Computed values

VO2(R) was studied in r²SCAN+U, where its CBM effective mass equals 1.20 mₑ. intermetallic Mg2AgAu3 (C2/m) was studied in r²SCAN, where its ρλ along the worst axis equals 15.5 ×10⁻¹⁶ Ω m². Within r²SCAN+rVV10, SbI2Br3Cl6 (C2/m) is found to have an electric field gradient Vzz at Sb of -3.74 ×10²¹ V/m², an EFG asymmetry parameter η at the Sb site of 0.08, an absolute value of the nuclear quadrupole coupling constant of antimony of 49.1 MHz, a highest Sb NQR frequency of 14.7 MHz, an electric field gradient Vzz at I of 6.28 ×10²¹ V/m² and an EFG asymmetry parameter η at the I site of 0.72. Within r²SCAN, intermetallic Pt3CuAg2 (P-3m1) is found to have an interband imaginary permittivity ε″ at 0.5 eV of 40, an interband imaginary permittivity ε″ at 0.75 eV of 38, an interband imaginary permittivity ε″ at 1 eV of 34, an interband imaginary permittivity ε″ at 1.25 eV of 24, an interband imaginary permittivity ε″ at 1.5 eV of 19 and an interband imaginary permittivity ε″ at 2 eV of 15.